When an O atom (bonded to 4 In; 2.92 Å from the defect) at an O vacancy holding one H (charge -1; as H on metal; the missing O was bonded to 1 In and 2 Ga; nearest metals Zn at 1.7 Å, In at 1.8 Å, In at 2.3 Å, In at 2.4 Å and Ga at 3.5 Å) in amorphous In-Ga-Zn oxide (In:Ga:Zn = 4:1:1) is calculated with r2SCAN meta-GGA (remark: not checked against measurements; a learned potential made the glass; metals trap two of the electrons, and in HSE06 such forms are almost never as stable as charge +1; without the cell's charged background, about 0.2 eV higher per unit of positive charge; with the core hole its sign may differ), the O 1s binding energy shift without final-state effects, relative to the O average in the defect-free film is 0.10 eV and the defect-induced initial-state shift in the O 1s binding energy of the same atom is -0.08 eV.
When an O atom (bonded to 2 In, 1 Ga and 1 Zn; 3.08 Å from the defect) at an O vacancy (charge 0; the missing O was bonded to 1 Ga and 2 Zn; nearest metals Ga at 1.6 Å, Zn at 1.7 Å, Zn at 1.7 Å, Zn at 3.0 Å and Zn at 3.2 Å) in amorphous In-Ga-Zn oxide (In:Ga:Zn = 5:1:3) is calculated with r2SCAN meta-GGA (remark: not checked against measurements; a learned potential made the glass; with the core hole its sign may differ), the O 1s binding energy shift without final-state effects, relative to the O average in the defect-free film is 0.71 eV and the defect-induced initial-state shift in the O 1s binding energy of the same atom is -0.08 eV.
We ran r2SCAN meta-GGA on an O atom (bonded to 1 In and 2 Zn; to 1 In and 3 Zn without the defect; 2.78 Å from the defect) at interstitial H (charge -1; as H on metal; nearest metals Zn at 1.7 Å, Zn at 1.8 Å, In at 2.6 Å, In at 2.9 Å and Ga at 3.0 Å) in a-In–Ga–Zn–O with cation ratio In:Ga:Zn = 5:1:6 (remark: not checked against measurements; a learned potential made the glass; usually not the lowest form at this charge; without the cell's charged background, about 0.2 eV higher per unit of positive charge; with the core hole its sign may differ) and found that its O 1s binding energy shift without final-state effects, relative to the O average in the defect-free film is -0.30 eV and its defect-induced initial-state shift in the O 1s binding energy of the same atom is -0.28 eV.
We ran r2SCAN meta-GGA on an O atom (bonded to 4 In; 3.22 Å from the defect) at an O vacancy holding one H (charge -1; as H on metal; the missing O was bonded to 3 In and 1 Ga; nearest metals Ga at 1.6 Å, In at 2.3 Å, In at 2.6 Å, In at 3.0 Å and In at 3.6 Å) in amorphous In-Ga-O with In:Ga = 3:1 (remark: not checked against measurements; a learned potential made the glass; it may ionize in a larger cell; metals trap two of the electrons, and in HSE06 such forms are almost never as stable as charge +1; without the cell's charged background, about 0.2 eV higher per unit of positive charge; with the core hole its sign may differ) and found that its O 1s binding energy shift without final-state effects, relative to the O average in the defect-free film is 0.00 eV and its defect-induced initial-state shift in the O 1s binding energy of the same atom is -0.19 eV.
We ran r2SCAN meta-GGA on an O atom (bonded to 2 Ga and 1 Zn; to 1 In, 2 Ga and 1 Zn without the defect; 2.47 Å from the defect) at an O vacancy (charge +2; the missing O was bonded to 2 Ga and 1 Zn; nearest metals Ga at 2.3 Å, Zn at 2.4 Å, Ga at 2.4 Å, Ga at 3.1 Å and In at 3.5 Å) in InGaZnO₄ in the amorphous state (remark: not checked against measurements; a learned potential made the glass; without the cell's charged background, about 0.2 eV higher per unit of positive charge; with the core hole its sign may differ) and found that its O 1s binding energy shift without final-state effects, relative to the O average in the defect-free film is 0.59 eV and its defect-induced initial-state shift in the O 1s binding energy of the same atom is 0.26 eV.
When an O atom (bonded to 4 Zn; 2.87 Å from the defect) at interstitial H (charge -1; as a hydroxyl; nearest metals Zn at 2.5 Å, Zn at 2.5 Å, Zn at 2.6 Å, Zn at 2.6 Å and In at 2.7 Å) in amorphous In-Zn-O with In:Zn = 1:2 is calculated with r2SCAN meta-GGA (remark: not checked against measurements; a learned potential made the glass; it may ionize in a larger cell; metals trap two of the electrons, and in HSE06 such forms are almost never as stable as charge +1; without the cell's charged background, about 0.2 eV higher per unit of positive charge; with the core hole its sign may differ), the O 1s binding energy shift without final-state effects, relative to the O average in the defect-free film is -0.18 eV and the defect-induced initial-state shift in the O 1s binding energy of the same atom is -0.60 eV.
When an O atom (bonded to 3 Ga; 3.01 Å from the defect) at an O vacancy holding one H (charge -1; as H on metal; the missing O was bonded to 3 Ga; nearest metals Ga at 1.5 Å, Ga at 1.7 Å, Ga at 1.9 Å, Ga at 3.3 Å and Ga at 3.5 Å) in amorphous Ga-Zn-O with Ga:Zn = 5:1 is calculated with r2SCAN meta-GGA (remark: not checked against measurements; a learned potential made the glass; metals trap two of the electrons, and in HSE06 such forms are almost never as stable as charge +1; without the cell's charged background, about 0.2 eV higher per unit of positive charge; with the core hole its sign may differ), the O 1s binding energy shift without final-state effects, relative to the O average in the defect-free film is 0.09 eV and the defect-induced initial-state shift in the O 1s binding energy of the same atom is -0.40 eV.
When an O atom (bonded to 4 In; 3.55 Å from the defect) at interstitial H (charge -1; as a hydroxyl; nearest metals Zn at 2.3 Å, In at 2.5 Å, In at 2.6 Å, In at 2.8 Å and In at 2.8 Å) in amorphous In-Zn-O with In:Zn = 1:1 is calculated with r2SCAN meta-GGA (remark: not checked against measurements; a learned potential made the glass; metals trap two of the electrons, and in HSE06 such forms are almost never as stable as charge +1; includes a lasting rearrangement of the glass; without the cell's charged background, about 0.2 eV higher per unit of positive charge; with the core hole its sign may differ), the O 1s binding energy shift without final-state effects, relative to the O average in the defect-free film is 0.26 eV and the defect-induced initial-state shift in the O 1s binding energy of the same atom is -0.28 eV.
When an O atom (bonded to 1 Ga and 2 Zn; to 1 Ga and 3 Zn without the defect; 2.93 Å from the defect) at an O vacancy holding two H (charge 0; as two H on metals; the missing O was bonded to 3 In; nearest metals In at 1.9 Å, In at 2.2 Å, In at 2.3 Å, Zn at 2.9 Å and Zn at 3.2 Å) in a-In–Ga–Zn–O with cation ratio In:Ga:Zn = 4:2:3 is calculated with r2SCAN meta-GGA (remark: not checked against measurements; a learned potential made the glass; with the core hole its sign may differ), the O 1s binding energy shift without final-state effects, relative to the O average in the defect-free film is -0.16 eV and the defect-induced initial-state shift in the O 1s binding energy of the same atom is -0.16 eV.
We ran r2SCAN meta-GGA on an O atom (bonded to 2 In and 1 Zn; 3.73 Å from the defect) at interstitial H (charge -1; as a hydroxyl; nearest metals Ga at 2.3 Å, Ga at 2.8 Å, In at 2.9 Å, Zn at 2.9 Å and In at 3.3 Å) in a-In–Ga–Zn–O with cation ratio In:Ga:Zn = 2:2:1 (remark: not checked against measurements; a learned potential made the glass; metals trap two of the electrons, and in HSE06 such forms are almost never as stable as charge +1; includes a lasting rearrangement of the glass; without the cell's charged background, about 0.2 eV higher per unit of positive charge; with the core hole its sign may differ) and found that its O 1s binding energy shift without final-state effects, relative to the O average in the defect-free film is -0.54 eV and its defect-induced initial-state shift in the O 1s binding energy of the same atom is 0.12 eV.
We ran r2SCAN meta-GGA on an O atom (bonded to 1 In and 2 Ga; 2.89 Å from the defect) at interstitial H (charge -1; as H on metal; nearest metals Ga at 1.6 Å, Ga at 2.2 Å, Ga at 3.2 Å, Ga at 3.3 Å and In at 3.4 Å) in a-In–Ga–Zn–O with cation ratio In:Ga:Zn = 1:4:1 (remark: not checked against measurements; a learned potential made the glass; usually not the lowest form at this charge; includes a lasting rearrangement of the glass; without the cell's charged background, about 0.2 eV higher per unit of positive charge; with the core hole its sign may differ) and found that its O 1s binding energy shift without final-state effects, relative to the O average in the defect-free film is 0.11 eV and its defect-induced initial-state shift in the O 1s binding energy of the same atom is 0.11 eV.
When an O atom (neighbours Ga at 1.89 Å (which has 4 O), Zn at 2.00 Å (3 O), In at 2.20 Å (6 O), In at 2.41 Å (6 O); 2.61 Å from the defect) at an O vacancy holding one H (charge +1; as H on metal; the missing O was bonded to 3 In and 1 Zn; nearest metals Zn at 1.7 Å, In at 2.2 Å, In at 2.5 Å, In at 2.6 Å and In at 3.4 Å) in a-In–Ga–Zn–O with cation ratio In:Ga:Zn = 3:1:2 is calculated with r2SCAN meta-GGA (remark: not checked against measurements; a learned potential made the glass; includes a lasting rearrangement of the glass; without the cell's charged background, about 0.2 eV higher per unit of positive charge; with the core hole its sign may differ), the O 1s binding energy shift without final-state effects, relative to the O average in the defect-free film is 0.39 eV and the defect-induced initial-state shift in the O 1s binding energy of the same atom is 0.41 eV.
We ran r2SCAN meta-GGA on interstitial H (charge -1; with two electrons trapped on metals) in amorphous In-Ga-O with In:Ga = 2:1 (remark: not checked against measurements; a learned potential made the glass; without the cell's charged background, about 0.2 eV higher per unit of positive charge; with the core hole its sign may differ; some sites may ionize in a larger cell; some sites aren't minima in HSE06; some sites include a lasting rearrangement of the glass; most sites are probably less stable than at charge +1) and found that its initial-state O 1s ⟨EB(with defect) − EB(without defect)⟩ over the same non-OH O atoms within 4 Å of the defect (average of 8 sites) is 0.01 eV, its O 1s core-level shift ΔEB in the initial-state approximation, averaged over O within 4 Å of the defect excluding hydroxyl groups and referenced to those atoms without the defect (lowest value among 8 sites) is -0.13 eV and its highest of 8 per-site averages of the initial-state O 1s XPS binding energy shift for non-hydroxyl oxygen within 4 Å of the defect, with respect to the same atoms in its absence is 0.17 eV.
When an O atom (bonded to 1 In and 2 Ga; 2.88 Å from the defect) at interstitial H (charge +1; as a hydroxyl; nearest metals Ga at 2.4 Å, In at 2.6 Å, Ga at 2.9 Å, In at 3.0 Å and In at 3.2 Å) in amorphous In-Ga-O with In:Ga = 1:1 is calculated with r2SCAN meta-GGA (remark: not checked against measurements; a learned potential made the glass; without the cell's charged background, about 0.2 eV higher per unit of positive charge; with the core hole its sign may differ), the O 1s binding energy shift without final-state effects, relative to the O average in the defect-free film is -0.26 eV and the defect-induced initial-state shift in the O 1s binding energy of the same atom is 0.18 eV.
We ran r2SCAN meta-GGA on an O atom (bonded to 2 In and 2 Zn; 2.90 Å from the defect) at an O vacancy (charge 0; the missing O was bonded to 1 In, 1 Ga and 2 Zn; nearest metals Ga at 1.7 Å, Zn at 1.7 Å, In at 1.8 Å, Zn at 2.3 Å and In at 3.4 Å) in a-In–Ga–Zn–O with cation ratio In:Ga:Zn = 1:1:2 (remark: not checked against measurements; a learned potential made the glass; with the core hole its sign may differ) and found that its O 1s binding energy shift without final-state effects, relative to the O average in the defect-free film is -0.13 eV and its defect-induced initial-state shift in the O 1s binding energy of the same atom is 0.17 eV.
We ran r2SCAN meta-GGA on an O atom (bonded to 1 In and 3 Zn; 3.13 Å from the defect) at an O vacancy holding one H (charge -1; as H on metal; the missing O was bonded to 1 In and 3 Zn; nearest metals Ga at 1.5 Å, In at 1.8 Å, Zn at 2.5 Å, Zn at 2.6 Å and Zn at 3.3 Å) in a-In–Ga–Zn–O with cation ratio In:Ga:Zn = 1:1:4 (remark: not checked against measurements; a learned potential made the glass; metals trap two of the electrons, and in HSE06 such forms are almost never as stable as charge +1; without the cell's charged background, about 0.2 eV higher per unit of positive charge; with the core hole its sign may differ) and found that its O 1s binding energy shift without final-state effects, relative to the O average in the defect-free film is 0.09 eV and its defect-induced initial-state shift in the O 1s binding energy of the same atom is 0.03 eV.
When an O atom (bonded to 3 Ga; 2.32 Å from the defect) at an O vacancy holding one H (charge -1; as H on metal; the missing O was bonded to 4 Ga; nearest metals Ga at 1.2 Å, Ga at 1.5 Å, Ga at 3.2 Å, Ga at 3.4 Å and Ga at 3.4 Å) in Ga₂O₃ in the amorphous state is calculated with r2SCAN meta-GGA (remark: not checked against measurements; a learned potential made the glass; metals trap two of the electrons, and in HSE06 such forms are almost never as stable as charge +1; without the cell's charged background, about 0.2 eV higher per unit of positive charge; with the core hole its sign may differ), the O 1s binding energy shift without final-state effects, relative to the O average in the defect-free film is 0.14 eV and the defect-induced initial-state shift in the O 1s binding energy of the same atom is -0.17 eV.
We ran r2SCAN meta-GGA on an O atom (bonded to 1 In and 2 Ga; 3.34 Å from the defect) at an O vacancy holding one H (charge +1; as H on metal; the missing O was bonded to 3 Ga; nearest metals Ga at 1.7 Å, Ga at 2.7 Å, Zn at 3.2 Å, Ga at 3.3 Å and Zn at 3.5 Å) in a-In–Ga–Zn–O with cation ratio In:Ga:Zn = 1:2:1 (remark: not checked against measurements; a learned potential made the glass; without the cell's charged background, about 0.2 eV higher per unit of positive charge; with the core hole its sign may differ) and found that its O 1s binding energy shift without final-state effects, relative to the O average in the defect-free film is 0.21 eV and its defect-induced initial-state shift in the O 1s binding energy of the same atom is 0.19 eV.
We ran PBEsol on HSE06 geometries on the model's only O atom bonded to three Hf and one Ga in the amorphous HfO2 in a stack of HfO2 on GaN(0001) (remark: atoms' shifts narrowly missed their lab check; one small model of the interface) and found that its O 1s initial-state CLS with respect to the average line position in the a-HfO₂ interior is 0.50 eV.
We ran r2SCAN meta-GGA on an O atom (bonded to 1 Ga and 2 Zn; 3.04 Å from the defect) at an O vacancy holding one H (charge -1; as H on metal; the missing O was bonded to 3 Ga; nearest metals Ga at 1.4 Å, In at 2.1 Å, Zn at 2.4 Å, Ga at 3.3 Å and Ga at 3.4 Å) in a-In–Ga–Zn–O with cation ratio In:Ga:Zn = 1:3:2 (remark: not checked against measurements; a learned potential made the glass; metals trap two of the electrons, and in HSE06 such forms are almost never as stable as charge +1; without the cell's charged background, about 0.2 eV higher per unit of positive charge; with the core hole its sign may differ) and found that its O 1s binding energy shift without final-state effects, relative to the O average in the defect-free film is -0.45 eV and its defect-induced initial-state shift in the O 1s binding energy of the same atom is 0.02 eV.
When an O atom (neighbours Ga at 1.89 Å (which has 4 O), In at 2.11 Å (6 O), Zn at 2.14 Å (4 O), In at 2.25 Å (6 O); 3.95 Å from the defect) at an O vacancy (charge +2; the missing O was bonded to 2 In, 1 Ga and 1 Zn; nearest metals Zn at 2.2 Å, Ga at 2.4 Å, In at 2.4 Å, In at 2.6 Å and Zn at 3.5 Å) in a-In–Ga–Zn–O with cation ratio In:Ga:Zn = 2:1:1 is calculated with r2SCAN meta-GGA (remark: not checked against measurements; a learned potential made the glass; without the cell's charged background, about 0.2 eV higher per unit of positive charge; with the core hole its sign may differ), the O 1s binding energy shift without final-state effects, relative to the O average in the defect-free film is 0.49 eV and the defect-induced initial-state shift in the O 1s binding energy of the same atom is 0.70 eV.
When an O atom (bonded to 3 In; to 4 In without the defect; 3.05 Å from the defect) at interstitial H (charge -1; as a hydroxyl; nearest metals In at 2.6 Å, In at 2.7 Å, In at 2.8 Å, In at 2.9 Å and In at 2.9 Å) in amorphous In2O3 is calculated with r2SCAN meta-GGA (remark: not checked against measurements; a learned potential made the glass; it may ionize in a larger cell; metals trap two of the electrons, and in HSE06 such forms are almost never as stable as charge +1; includes a lasting rearrangement of the glass; without the cell's charged background, about 0.2 eV higher per unit of positive charge; with the core hole its sign may differ), the O 1s binding energy shift without final-state effects, relative to the O average in the defect-free film is -0.42 eV and the defect-induced initial-state shift in the O 1s binding energy of the same atom is -0.56 eV.
When an O atom (bonded to 1 Ga and 3 Zn; 2.96 Å from the defect) at interstitial H (charge -1; as a hydroxyl; nearest metals Ga at 2.2 Å, Ga at 2.4 Å, Zn at 2.4 Å, Zn at 2.6 Å and Zn at 2.7 Å) in amorphous Ga-Zn oxide (Ga:Zn = 1:1) is calculated with r2SCAN meta-GGA (remark: not checked against measurements; a learned potential made the glass; metals trap two of the electrons, and in HSE06 such forms are almost never as stable as charge +1; includes a lasting rearrangement of the glass; without the cell's charged background, about 0.2 eV higher per unit of positive charge; with the core hole its sign may differ), the O 1s binding energy shift without final-state effects, relative to the O average in the defect-free film is 0.04 eV and the defect-induced initial-state shift in the O 1s binding energy of the same atom is -0.48 eV.
We ran r2SCAN meta-GGA on an O atom (bonded to 1 In, 1 Ga and 1 Zn; 2.65 Å from the defect) at an O vacancy holding two H (charge +2; as one H on metal and a hydroxyl; the missing O was bonded to 2 In and 1 Zn; nearest metals In at 1.9 Å, Zn at 2.3 Å, In at 2.6 Å, Ga at 2.9 Å and Ga at 3.3 Å) in a-In–Ga–Zn–O with cation ratio In:Ga:Zn = 3:2:1 (remark: not checked against measurements; a learned potential made the glass; without the cell's charged background, about 0.2 eV higher per unit of positive charge; with the core hole its sign may differ) and found that its O 1s binding energy shift without final-state effects, relative to the O average in the defect-free film is 0.23 eV and its defect-induced initial-state shift in the O 1s binding energy of the same atom is 0.88 eV.
We ran r2SCAN meta-GGA on an O atom (neighbours In at 2.11 Å (which has 5 O), In at 2.16 Å (6 O), In at 2.23 Å (6 O), Zn at 2.26 Å (4 O), Zn at 2.34 Å (5 O); 2.33 Å from the defect) at interstitial H (charge -1; as H on metal; nearest metals Zn at 1.7 Å, Zn at 1.7 Å, In at 2.6 Å, Zn at 2.8 Å and Zn at 3.0 Å) in amorphous In-Zn-O with In:Zn = 1:3 (remark: not checked against measurements; a learned potential made the glass; usually not the lowest form at this charge; includes a lasting rearrangement of the glass; without the cell's charged background, about 0.2 eV higher per unit of positive charge; with the core hole its sign may differ) and found that its O 1s binding energy shift without final-state effects, relative to the O average in the defect-free film is -0.35 eV and its defect-induced initial-state shift in the O 1s binding energy of the same atom is -0.31 eV.
When an O atom (bonded to 2 Ga and 1 Zn; 3.55 Å from the defect) at an O vacancy (charge +2; the missing O was bonded to 1 Ga and 2 Zn; nearest metals Zn at 2.5 Å, Zn at 2.5 Å, Ga at 2.9 Å, Ga at 3.1 Å and Ga at 3.4 Å) in amorphous Ga-Zn-O with Ga:Zn = 1:2 is calculated with r2SCAN meta-GGA (remark: not checked against measurements; a learned potential made the glass; includes a lasting rearrangement of the glass; without the cell's charged background, about 0.2 eV higher per unit of positive charge; with the core hole its sign may differ), the O 1s binding energy shift without final-state effects, relative to the O average in the defect-free film is 0.10 eV and the defect-induced initial-state shift in the O 1s binding energy of the same atom is -0.12 eV.